{"formula": "monoclinic Ca2Fe3O8Sc", "sg": "Cm, No. 8", "xc": "MACE-MPA-0 (machine-learned potential)", "bulk modulus K [GPa]": 148}
{"formula": "orthorhombic As4BGa4P", "sg": "Imm2, No. 44", "xc": "PET-MAD-S 1.6 (machine-learned potential)", "bulk modulus K [GPa]": 76}
{"formula": "rhombohedral CHf2Pb2", "sg": "R-3m, No. 166", "xc": "PBEsol", "bulk modulus K [GPa]": 67}
{"formula": "Mg2GeSiO6", "sg": "Cc", "xc": "rigid-ion Morse (force field)", "bulk modulus K [GPa]": 77}